## monoclinic hafnia [P2₁/c, no. 14], Hᵢ–W_Hf, charge 0, spin 1/2, about C1 symmetry, nucleus: Hf with 7 O at 2.04 to 2.26 Å, 3.34 Å from the atom with the most spin
HSE06 hybrid DFT results
remark: hardly checked against measurements for such a metal; the isotropic part lacks core polarization
¹⁷⁷Hf principal hyperfine coupling constant (smallest in magnitude): 8.70 MHz
¹⁷⁷Hf principal hyperfine coupling constant (middle by magnitude): 9.31 MHz
hafnium-177 hyperfine interaction tensor eigenvalue farthest from zero: 9.82 MHz